When holes in LiInGeO4 (Pnma) is calculated with HSE06 + SOC, the Seebeck coefficient at 900 K and a carrier concentration of 1e+18 cm⁻³ is 829 uV/K, the Seebeck coefficient at 900 K and a carrier concentration of 1e+19 cm⁻³ is 631 uV/K, the Seebeck coefficient at 900 K and a carrier concentration of 1e+20 cm⁻³ is 433 uV/K and the Seebeck coefficient at 900 K and a carrier concentration of 1e+21 cm⁻³ is 240 uV/K. We ran DFT-HSE06 on ZnCo2Se4 (#227) and found that its high-frequency dielectric constant is 11.1, its RI is 3.33, its double refraction is 0.000, its reflectivity below the band gap is 0.290 and its electronic polarizability is 23.8 Å³ per formula unit.